Simulation summary

Task: estimate the PBEsol on HSE06 geometries result for the (V_Sn–Hᵢ) defect complex in rutile tin(IV) oxide (spin-1/2 center with charge -2 and roughly C1 symmetry).
Answer: combined contribution of all hydrogen atoms to the net spin magnetisation 0.00 electrons, combined contribution of all oxygen atoms to the net spin magnetisation 1.02 electrons and combined contribution of all tin atoms to the net spin magnetisation -0.02 electrons

Q: What does HSE06+rVV10 on r²SCAN+rVV10 geometries give for lone platinum adatom on suspended monolayer graphene with a subnanometre one-ring pore (six C atoms removed) whose 6 edge atoms are each capped by one hydrogen atom (remark: the same calculation in r2SCAN+rVV10 missed its lab check)?
A: The binding energy at the most stable site, relative to the free atom (positive = bound) is 2.06 eV, the saddle-point energy for permeation relative to the free atom is -0.79 eV, the energy change from an adatom on the pristine sheet to the most stable site is -0.46 eV and the transition-state energy for passing through the sheet, relative to an adatom on the pristine sheet is 0.81 eV.

Task: estimate the B3LYP-D4/C-PCM with no outer waters result for [Ga(HO₂)₂(H₂O)₄]⁺ dissolved in water (octahedral, singlet, ligand bound by 2 O, protonated at O ×2; ligand, in any protonation state: peroxide).
Answer: r(Ga–O_lig) 1.916 angstrom, shortest Ga–O(aqua) bond length 2.064 angstrom and longest Ga–O(H2O) bond 2.076 angstrom

Q: What does RPBE//rev-vdW-DF2 give for cyclo[CH(O)CHCHCHCHCH]* decomposition to C₆H₆* and adsorbed atomic oxygen on the (111) surface of iridium (remark: not checked against measurements)?
A: The reaction energy E_rxn, non-interacting separate adsorbates is -0.44 eV.

Q: What does HSE06 give for the O-site N dopant in a-InGaZnO₄ (3 K/ps quench) (O site coordinated by one Zn (1.96 Å), one Ga (2.02 Å) and two In (2.19, 2.26 Å) in the pristine host, Fermi level at CBM, relative to ½N₂ and ½O₂) (remark: a learned potential made the glass; not checked against measurements, and a related check on crystals missed; one site in one model)?
A: The E_form, charge state +1 is 5.56 eV and the E_form, charge state -1 is 3.70 eV.

Task: estimate the rev-vdW-DF2//r²SCAN+rVV10 result for the reaction Mo(MeCp)(CO)2(NO) → O* + C8H7MoNO2* (Mo(MeCp)(CO)2(NO) = dicarbonyl(methylcyclopentadienyl)(nitrosyl)molybdenum) at a full inhibitor layer of aniline (bound by aniline → C6H6N* + ½ H2; 2.0 per nm²) on bare (110) face of tungsten (lateral cell area: 1.48 nm²) (remark: not checked against measurements).
Answer: adsorbed-product state energy with respect to the isolated reactants -6.16 eV

Q: What does HSE06 give for the (Cl_S–Hᵢ) defect complex in zinc-blende ZnS (ground-state configuration in each charge state) (remark: not checked against measurements)?
A: The minimum principal component of the elastic dipole tensor for q = 0 (positive = expansive) is 0.0 eV, the middle principal value of the elastic dipole tensor P_ij at q = 0 (positive = expands the crystal) is 6.4 eV and the P_1 in the 0 charge state (elastic dipole principal values ordered P_1 ≥ P_2 ≥ P_3, positive for dilatation of the crystal) is 6.4 eV.

Task: estimate the transition-state theory on r²SCAN+rVV10 result for the reaction HfCl4 → HfCl3* + Cl* at a full inhibitor layer of butylamine (bound by BuNH2 → C4H10N* + ½ H2; 6.1 per nm²) on bare (111) face of copper (supercell area 1.48 nm², p_gas = 10 Pa) (remark: not checked against measurements; a product has no bond to the surface, and might desorb; an inhibitor lifts off the surface, over an unknown barrier; from a constrained structure, not a true saddle; includes a rearrangement of the surface; the inhibitors move aside, over an unknown barrier; with estimated vibrations).
Answer: log10 k_r (reverse reaction, k_r in s⁻¹) at 250 °C 1.1

Task: estimate the rev-vdW-DF2 result for solid Sn(C12H28NP2Te2)2 (C12H28NP2Te2 has SMILES CC(C)P(=[Te])(N=P([Te-])(C(C)C)C(C)C)C(C)C) (molecular crystal in the C2/c structure, primitive cell of 4 formula units) (remark: this method missed its lab check on differences between like compounds; this functional's sublimation energies depend on the pseudopotentials).
Answer: sublimation energy at 0 K without ZPE 226.5 kJ/mol, Δ_subH at 298 K (approximated by static Δ_subE − 2RT) 221.6 kJ/mol, crystal dissociation energy into unrelaxed monomers 256.6 kJ/mol and energy of the gas-phase optimised molecule relative to the isolated molecule in its crystal conformation -30.1 kJ/mol

Q: What does r²SCAN+rVV10 give for RuO₄ adsorbed on α-cristobalite SiO₂(101) with 4.9 × 10¹⁴ single silanols per cm² (non-dissociative adsorption, θ = 0.61 nm⁻²) (remark: this method missed its lab check)?
A: The adsorption energy (negative if bound) is -0.45 eV.

Q: What does rev-vdW-DF2//r²SCAN+rVV10 give for the reaction Hf(MeCp)2Me2 → Hf(MeCp)Me2* + MeCp* (Hf(MeCp)2Me2 = dimethylbis(methylcyclopentadienyl)hafnium) on bare Pt(111) (1.07 nm² cell) (remark: r2SCAN+rVV10 missed its lab check on barriers; a higher saddle may lie on the way; crowded by its periodic images; its electronic state is in doubt; the saddle may be that of another motion)?
A: The saddle-point energy relative to the isolated reactants is -1.67 eV.

Task: estimate the ωB97M-V//ωB97X-D3(BJ) result for gaseous AlH2(nPr) (name: dihydrido(propyl)aluminium) (remark: not checked against measurements).
Answer: adiabatic electron affinity 0.13 eV and VDE of the anion 0.78 eV

Task: estimate the r²SCAN+rVV10 result for sodium- and yttrium-codoped wurtzite ZnO, with 4.17% and 4.17% of cation sites occupied, respectively (fully relaxed, single Zn₄₄Na₂Y₂O₄₈ SQS).
Answer: mean Born effective charge of O, ⊥ c -2.08 e and Z*_33(O), mean, with axis 3 along c -2.13 e

Task: estimate the ωB97X-D3(BJ) result for the gas-phase silylation Al(CH3)3 + SiHCl3 → Al(SiCl3)(CH3)2 + CH4.
Answer: Al–Si internuclear separation for the new bond in the first-listed product 2.44 angstrom, Mayer bond order of the new Al-Si bond in the first product 0.79, Hirshfeld partial charge on the Al atom of the first product 0.52 e, r_H–C (new bond in product 2) 1.10 angstrom and H-C Mayer BO (bond formed, product 2) 1.00

Task: estimate the HISS result for Mn_Ga in wurtzite gallium mononitride (net spin moment: 2 μB for charge +2, 3 μB for charge +1) (remark: this method missed its lab check).
Answer: (+2/+1) thermodynamic transition level above the valence band edge 0.43 eV and (+2/+1) thermodynamic transition level below the conduction band edge 3.63 eV

Task: estimate the PBEsol on r²SCAN geometries result for dissolved Ru in MoSi2 [I4/mmm] (rich limits set by the pure elements or spontaneous vacancies, ignoring other compounds) (remark: not checked against measurements; may not be converged with the cell's size; this route is in doubt).
Answer: Q_int (equilibrium, Mo-rich, from the most stable site) 7.08 eV and Q_int (equilibrium, Si-rich, from the most stable site) 8.88 eV